SrCaPd10 (Pmmm) was studied in DFT (r2SCAN), where its width of hyperbolic range equals 0.00 eV and its mean interband ε2 from 800 to 2500 nm equals 38.
Ca₂MnSnCl₈ (P2/m, monoclinic) was studied in r²SCAN+U+rVV10, where its magnetic moment equals 0.00 μB per atom.
Within DFT (r2SCAN), SrMg₃SiN₄ (I4₁/a, tetragonal) is found to have an energy above hull of 0.0 meV/atom, a cohesive energy of 4.60 eV/atom and a density of 3.62 g/cm³.
Within r²SCAN+rVV10, Li₂Ca(CO₃)₂ (R3̄, rhombohedral) is found to have an energy above hull of 40 meV/atom, a cohesive energy of 5.66 eV/atom and a density of 2.53 g/cm³.
Within DFT (r2SCAN), Mg₃ZrRh₂ (Amm2, orthorhombic) is found to have a reflectance (450 nm) of 50 %, a reflectance (550 nm) of 51 %, a reflectance (633 nm) of 52 % and a reflectance (650 nm) of 53 %.
CsAu₂AsS₄ (I222, orthorhombic) was studied in r²SCAN+rVV10, where its energy above hull equals 40 meV/atom, its cohesive energy equals 3.39 eV/atom, its density equals 5.43 g/cm³ and its formation energy with spin-orbit coupling equals -0.410 eV/atom.
TiMoN₂ (P4/mmm, tetragonal) was studied in DFT (r2SCAN), where its states at the Fermi level equals 0.47 per eV per atom.
Within r²SCAN+rVV10, Ca2MgZnBi4 (I-4m2) is found to have a field gradient Vzz (Ca) of 0.38 ×10²¹ V/m², a field gradient's asymmetry (Ca) of 0.03, a quadrupole coupling size (Ca) of 0.377 MHz, a highest NQR line (Ca) of 0.081 MHz, a field gradient Vzz (Mg) of -0.33 ×10²¹ V/m² and a field gradient's asymmetry (Mg) of 0.00.
ThCoSn (P-62m) was studied in DFT (r2SCAN), where its unscreened plasma energy of free electrons equals 2.12 eV, its least unscreened plasma energy over polarisations equals 1.58 eV, its lowest plasmon equals 14.99 eV, its sunlight absorbed by an opaque piece equals 44 %, its daylight through a 10 nm film equals 17 % and its width of hyperbolic range equals 0.00 eV.
Ba₃Au₄As₄ (C2/m, monoclinic) was studied in r²SCAN+rVV10, where its mean interband ε2 from 800 to 2500 nm equals 16.
Na₃Sc₃TeS₈ (R3̄m, rhombohedral) was studied in DFT (r2SCAN), where its electron mass (in the ab plane) equals 0.99 m_e and its electron mass (along c) equals 1.8 m_e.
Within DFT (r2SCAN), Cu₂ZnSiTe₂Se₂ (C2, monoclinic) is found to have a shear modulus of 29.4 GPa, a Young's modulus of 76.4 GPa, a Poisson ratio of 0.30, a density of 5.54 g/cm³, a hydrostatic bulk modulus of 63.2 GPa and a universal anisotropy index of 0.76.
Within DFT (r2SCAN), HfZr₂Zn (P4/mmm, tetragonal) is found to have a nearest neighbours (Zr–Zn) of 2.92 Å and a nearest neighbours (Hf–Zr) of 3.16 Å.
SrSn2Sb (P4/mmm) was studied in r²SCAN+rVV10, where its bulk modulus equals 48 GPa.
Ac3NpO7 (Cmcm) was studied in DFT (r2SCAN), where its electron density of states mass equals 5.2 m_e, its effective density of conduction states at 300 K equals 3e+20 per cm³, its distance to the next conduction band of its spin equals 0.01 eV, its distance to the conduction bottom of the other spin equals 0.47 eV, its hole mass equals 5.6 m_e and its hole density of states mass equals 3.0 m_e.
TiVS₄ (C2/m, monoclinic) was studied in r²SCAN+rVV10, where its electrons per atom (filled shells, Ti 3d) equals 2.7, its electrons per atom (filled shells, V 3d) equals 3.7, its band centre from the Fermi level (filled shells, V 3d) equals -2.66 eV, its electrons per atom (filled shells, S 3p) equals 4.5 and its band centre from the Fermi level (filled shells, S 3p) equals -3.08 eV.
TaS₂I₂ (P1̄, triclinic) was studied in r²SCAN+rVV10, where its nearest neighbours (S–S) equals 2.03 Å, its nearest neighbours (Ta–S) equals 2.48 Å and its nearest neighbours (Ta–I) equals 2.96 Å.
Within DFT (r2SCAN), Ni₃CoSe₂S₂ (Cmm2, orthorhombic) is found to have a resistivity times mean free path along worst axis of 20.5 ×10⁻¹⁶ Ω m² and a spin polarisation of current of 42 %.
Pb₂UTeO₈ (P2₁/c, monoclinic) was studied in DFT (r2SCAN), where its elastic constant (C11) equals 129 GPa, its elastic constant (C12) equals 32.7 GPa, its elastic constant (C13) equals 36.2 GPa, its elastic constant (C22) equals 189 GPa, its elastic constant (C23) equals 33.1 GPa and its elastic constant (C33) equals 201 GPa.
YAgBi₂ (P4/nmm, tetragonal) was studied in r²SCAN+rVV10, where its states at the Fermi level per eV per atom of its element (Y 4d) equals 0.32, its states at the Fermi level per eV per atom of its element (Ag 4d) equals 0.054, its states at the Fermi level per eV per atom of its element (Bi 6s) equals 0.026 and its states at the Fermi level per eV per atom of its element (Bi 6p) equals 0.46.
Ba₂Au₄Ga₃Al (P4̄m2, tetragonal) was studied in DFT (r2SCAN), where its states at the Fermi level equals 0.52 per eV per atom.
MgGa₆Al₃ (P2₁/m, monoclinic) was studied in DFT (r2SCAN), where its field gradient Vzz (Mg) equals -0.20 ×10²¹ V/m², its field gradient's asymmetry (Mg) equals 0.44, its quadrupole coupling size (Mg) equals 0.958 MHz and its highest NQR line (Mg) equals 0.278 MHz.
K₄LiCe₃Se₈ (R3̄m, rhombohedral) was studied in r²SCAN+rVV10, where its log moment slope with log volume equals 0.61 and its hydrostatic bulk modulus equals 35.4 GPa.
Within DFT (r2SCAN), Mn₁₁Si₅ (Pm3̄m, cubic) is found to have an electrons per atom (filled shells, Mn 3d) of 6.0, a band centre from the Fermi level (filled shells, Mn 3d) of -2.42 eV, an electrons per atom (filled shells, Si 3p) of 3.0 and a band centre from the Fermi level (filled shells, Si 3p) of -4.79 eV.